Simulation summary

Cu2AlInW4O16 (C2) by HSE => average distance between In and its 6 nearest neighbours 2.137 Å, average distance between Al and its 6 nearest neighbours 1.941 Å
Fr2In2I3Br (Pm) by GGA-PBEsol => average distance between In and its 6 nearest neighbours 3.441 Å
InSbSe3 (P21/m) by r2SCAN+D3(BJ) => average distance between In and its 6 nearest neighbours 2.787 Å
Sc3Tl2InTe6 (C2/m) by r²SCAN => average distance between In and its 6 nearest neighbours 3.409 Å, average distance between Tl and its 6 nearest neighbours 3.426 Å
Fr2Tl3InCl6 (Amm2) by r²SCAN (remark: doubtful: the cells may differ in a second way, such as a distortion that only some of them made, so their differences needn't come from the stated change) => average distance between In and its 6 nearest neighbours 3.394 Å
AuCu4InSn2 (Pmm2) by r²SCAN => average distance between In and its 6 nearest neighbours 2.693 Å